{"compound": "Au3In", "space_group": "Fm-3m", "method": "WC", "remark": "doubtful: the cell and its end members may not have kept one structure", "energy of mixing from Au and In in the Im-3m structure [meV/atom]": -114.8}
{"compound": "AuIn3", "space_group": "Fm-3m", "method": "DFT-HSE06", "remark": "doubtful: it includes the strain energy of another functional's geometry", "energy of mixing from Au and In in the Im-3m structure [meV/atom]": 38.41}